{"formula": "hafnium (Hf)", "sg": "P6_3/mmc", "case": "silicon diffusing interstitially", "xc": "RPBE on r2SCAN geometries", "remark": "the same calculation in r2SCAN missed its lab check", "E_saddle,max − E_sub [eV]": 2.28}